First-principles data

Formula & Space group & Case & Functional & Remark & Result \\
\hline
amorphous SiO2 with 4.1 OH/nm² & - & reaction OH* + BuSH → SBu* + H2O (BuSH = butanethiol), 1.45 nm² cell & ωB97M-V//r2SCAN+rVV10 & r2SCAN+rVV10 missed its lab check on barriers; one patch of a glass that a learned potential made; the slab has a lower form & ΔE‡ (from the adsorbed state) 1.73 eV; energy of the transition state with respect to the separated reactants 0.79 eV \\
monoclinic hafnium dioxide & P2_1/c, No. 14 & substitutional Nb impurity at the Hf site (Nb_{Hf}) & r2SCAN with HSE06 band edges & such peaks were too low in GaN; this method missed its lab check on levels & peak photon energy emitted if hole capture by the 0 charge state is radiative 3.01 eV \\